DFT results

Formula, Case, Functional, Remark, Result
gas-phase dissociative ionization e⁻ + ZrCp2 → ZrCp + Cp⁺ + 2 e⁻, -, PBE0-D3(BJ)//ωB97X-D3(BJ), not checked against measurements; a ground state's spin is unsure, thermochemical reaction threshold ΔE(0 K) 12.97 eV
polar Pca2₁ phase of ZrO2 with 3.12 cat.% In and 3.12 cat.% Ta, "zero stress, single Zr30InTaO64 SQS, homogeneous polarization switching via the tetragonal phase", HSE06 on r2SCAN+rVV10 geometries, -, computed energy band gap (at the transition state) 5.50 eV
"(-111) surface of monoclinic HfO2, bare at first, then loaded with 10.7 HF per nm²", in-plane supercell area: 1.31 nm2, r2SCAN+rVV10, "a rebuilt layer, which a real surface needn't reach", "ΔV_vac relative to the unmodified surface, referenced to the bulk-like potential in the slab interior 0.52 eV"
zincblende cadmium monosulfide, "point defect Si_Cd, Δμ_i = 0 for all elements, relative to the elemental phases", rev-vdW-DF2 with HSE06 band edges, not checked against measurements, formation energy ΔE_f with the Fermi level at the center of the bandgap 0.23 eV; equilibrium charge state for a mid-gap Fermi level 2 e
the gas-phase dissociative electron attachment e⁻ + IrH2 → IrH + H⁻, -, ωB97M-V//ωB97X-D3(BJ), not checked against measurements, thermochemical reaction threshold ΔE(0 K) 2.26 eV
a-InGaZnO (In:Ga:Zn = 4:2:3), "Zn atom (bonded to 5 O; 2.75 Å from the defect) at interstitial H (charge -1; as a hydroxyl; nearest metals Ga at 2.4 Å, Zn at 2.6 Å, Zn at 2.8 Å, In at 2.9 Å and Ga at 3.0 Å)", LAK on r2SCAN geometries, "such values missed their lab check; a learned potential made the glass; metals trap two of the electrons, and in HSE06 such forms are almost never as stable as charge +1", ⁶⁷Zn NMR quadrupolar coupling parameter C_Q 15.1 MHz
gas-phase reaction Zr(NMe2)4 + H2S → Zr(NMe2)3(SH) + HNMe2, -, PBE0-D3(BJ), not checked against measurements, ΔrH(298 K) -49.5 kJ mol⁻¹; reaction entropy at a temperature of 298 K and a pressure of 1 bar 23 J/(mol K)
the gas-phase dissociation TiCl3(OMe) → TiCl3 + OCH3, -, CCSD(T)//ωB97X-D3(BJ), not checked against measurements; some of this molecule's thresholds have a large triples correction, BDE at 0 K 4.31 eV
clean (110) facet of W, "reaction AlMe2(OiPr) → AlMe(OiPr)* + Me* (AlMe2(OiPr) = isopropoxodimethylaluminium) at a full inhibitor layer of acetic acid (bound by AcOH → C2H3O2* + ½ H2; 7.4 per nm²), 1.48 nm² periodic slab model", rev-vdW-DF2//r2SCAN+rVV10, "not checked against measurements; from a constrained structure, not a true saddle; the inhibitors move aside, over an unknown barrier", "apparent barrier (transition state vs. separated reactants) 5.67 eV; activation barrier relative to the adsorbed state 6.93 eV; E_TS(inhibited) − E_TS(uninhibited), each at its best site 8.22 eV"
"gaseous Al(C7H19Si2)2(C5H11Si) (C7H19Si2 has SMILES C[Si](C)(C)[CH-][Si](C)(C)C, C5H11Si has SMILES [CH-]=C[Si](C)(C)C)", "from the crystal with space group P-1, 2 formula units per primitive cell", rev-vdW-DF2, -, permanent dipole moment 0.07 D; average Al–C bond length 1.963 Å
electron-induced loss of a singly charged bromine cation from gas-phase SiFBr leaving neutral SiF and 2 free electrons, -, r2SCAN-D4//ωB97X-D3(BJ), not checked against measurements, thermochemical reaction threshold ΔE(0 K) 15.79 eV
pair of neutral Na and Mg atoms in vacuum, "lowest electronic state found, classical scattering, repulsive part of the potential, vs. center-of-mass energy", scalar-relativistic MP2, not checked against measurements, momentum transfer cross-section σ_mt at a collision energy of 100 eV 2.31 Å²; momentum transfer cross-section σ_mt at a collision energy of 300 eV 1.26 Å²; momentum transfer cross-section σ_mt at a collision energy of 1000 eV 0.499 Å²; momentum transfer cross-section σ_mt at a collision energy of 3000 eV 0.199 Å²